Crystal; Symmetry; Theory; Superconducting transition temperature from anisotropic Eliashberg theory including spin-orbit coupling [K]
GaHgCa₂; Fm3̄m, #225; anisotropic Eliashberg theory in PBEsol, with spin-orbit coupling; 0.6
HgPo; Fm3̄m, #225; anisotropic Eliashberg theory in PBEsol, with spin-orbit coupling; 4.0